Na2BaCeF8 (I-4m2) by r²SCAN -> ΔH_f -3.7 eV/atom
Bi3TiNbO9 (I4mm) by r²SCAN -> calculated minimum vertical band gap in the presence of SOC 2.57 eV; vs measured: Bi3TiNbO9 (Cmc21): band gap 3.1 eV (undoped)
Ti3InCN (P-3m1) by r²SCAN -> optical absorption per unit volume of a small spherical particle in water between 400 and 700 nm 15 μm²/μm³, optical absorption per unit volume of a small spherical particle in water between 700 and 1350 nm 5.2 μm²/μm³
BaIrZn2Sn (P4/mmm) by r²SCAN -> barium electric field gradient (V_zz) -0.50 ×10²¹ V/m², η of the EFG at Ba 0.00, magnitude of the Ba quadrupole coupling constant 2.87 MHz, maximum barium nuclear quadrupole resonance (NQR) frequency 1.44 MHz, zinc electric field gradient (V_zz) -15.0 ×10²¹ V/m², η of the EFG at Zn 0.18
Pd2AgGa6 (C2/m) by r²SCAN -> ρ × λ (worst axis) 15.2 ×10⁻¹⁶ Ω m²
BaAg2Au (R-3m) by r²SCAN -> calculated E_g 0.0 eV
Ba2AgZn3Ga4 (P-4m2) by r²SCAN -> L* 78, CIE a* 4, yellowness (b*) 1, C* 4
K3Sr2NpO6 (C2/m) by r²SCAN+U -> strontium electric field gradient (V_zz) 8.45 ×10²¹ V/m², η of the EFG at Sr 0.04, magnitude of the Sr quadrupole coupling constant 62.3 MHz, maximum strontium nuclear quadrupole resonance (NQR) frequency 10.4 MHz
CaLaAuSn (F-43m) by r²SCAN -> ΔH_f -0.9 eV/atom
Fe3Pt2 (I4/mmm) by r²SCAN -> J_s 1.74 T, spin polarization P at the Fermi energy -53 %
Zr3NiGa3 (C2/m) by r²SCAN -> ε_2^inter(3 eV) 12, ε_2^inter(5 eV) 9.7
Sr2Pd3InAs4 (P-4m2) by r²SCAN -> optical reflectivity R at 450 nm 36 %, optical reflectivity R at 550 nm 39 %, optical reflectivity R at 633 nm 43 %, optical reflectivity R at 650 nm 44 %
Zn5In2Te8 (I-4m2) by r²SCAN+rVV10 shifted to the HSE06 gap -> calculated absorption onset relative to the band gap 0.12 eV, direct absorption onset at α = 10 μm⁻¹ 2.63 eV, α_direct at λ = 589 nm 3.0 per μm, photovoltaic efficiency limit of a 0.5 μm film from direct optical transitions 27.3 %
LaY2Ni2B2N3 (I4/mmm) by r²SCAN -> distance between the nearest boron and nitrogen atoms 1.45 angstrom, distance between the nearest nickel and boron atoms 2.13 angstrom, distance between the nearest lanthanum and nitrogen atoms 2.50 angstrom, distance between the nearest yttrium and nitrogen atoms 2.50 angstrom
FePaF6 (Immm) by r²SCAN+U -> DOS effective mass m_d* of the conduction band 8.9 m0, effective conduction band density of states (300 K) 6.7e+20 cm^-3, E(next same-spin CB) − E(lowest CB) 0.01 eV, spin splitting between the conduction band edges 0.04 eV, m_dh* 33 m0, effective DOS N_v (T = 300 K) 4.8e+21 cm^-3
Ba2BiIrO6 (Fm-3m) by r²SCAN -> n(Ir 5d) per atom summed over filled states 6.3, occupied Ir 5d band center relative to the Fermi level -4.50 eV, n(O 2p) per atom summed over filled states 5.1, occupied O 2p band center relative to the Fermi level -3.65 eV
LaCeAsO2 (I4mm) by r²SCAN -> effective mass of holes in the a–b plane 0.56 m0, hole effective mass along the c axis 3.5 m0
Tl2HgO2 (P2_1/c) by r²SCAN+rVV10 -> average net Bader charge per Tl atom 0.67 e, average net Bader charge per Hg atom 0.80 e, average net Bader charge per O atom -1.06 e
Sr2ZnSi (Amm2) by r²SCAN -> plasma frequency 1.95 eV, √⟨v_F²⟩ 3.48 ×10⁵ m/s, resistivity–mean free path product (ρλ) 46.1 ×10⁻¹⁶ Ω m², ω_p,min 1.89 eV, Drude plasma energy (maximum over directions) 2.03 eV, figure of merit ρλ along the optimal transport axis 42.3 ×10⁻¹⁶ Ω m²
Tl3Ca2PaS6 (C2/m) by HSE -> calculated minimum direct band gap 2.55 eV, bandgap calculated with spin–orbit coupling (SOC) 2.43 eV, calculated minimum vertical band gap in the presence of SOC 2.46 eV
Tl8I4Br3F (C2/m) by r²SCAN+rVV10 -> average net Bader charge per Tl atom 0.64 e, average net Bader charge per I atom -0.58 e, average net Bader charge per Br atom -0.66 e, average net Bader charge per F atom -0.83 e
La2Zn4Ga3Al (P-4m2) by r²SCAN -> ρ × λ (worst axis) 22.8 ×10⁻¹⁶ Ω m²
CaSc2Se4 (Fd-3m) by r²SCAN with spin–orbit coupling -> spin-orbit splitting energy Δ_0 of the valence band 0.39 eV, valence-band spin-splitting energy 0.00 meV, valence-band linear Rashba/Dresselhaus spin-splitting coefficient 0.00 eV Å, conduction-band spin splitting 0.00 meV, coefficient α of the linear-in-k spin splitting in the conduction band 0.00 eV Å
NdPdSb (P6_3/mmc) by r²SCAN -> mean Bader basin volume V_Bader of Nd 20.6 Å³, mean Bader basin volume V_Bader of Pd 23.3 Å³, mean Bader basin volume V_Bader of Sb 29.3 Å³